DFT results

Within DFT-HSE06, F substituting for O paired with Al substituting for Ge (F_O–Al_Ge) in α-quartz germanium dioxide (charge -1, spin 1/2, about C1 symmetry, nucleus: O with 1 Ge at 1.71 Å and 1 Al at 1.74 Å, 3.23 Å from the atom with the most spin) (remark: this charge is never the stable one) is found to have a ¹⁷O hyperfine coupling (Axx + Ayy + Azz)/3 of -23.5 MHz, an electron–nuclear dipolar coupling constant T for ¹⁷O (A∥ = A_iso + 2T) of -1.10 MHz, a ¹⁷O quadrupolar coupling constant CQ of -6.80 MHz, a η_EFG of 0.29, a spin-up minus spin-down electron count in the atom's Voronoi cell of 0.020 electrons and an integrated s spin density inside the atomic PAW sphere of 0.003 electrons.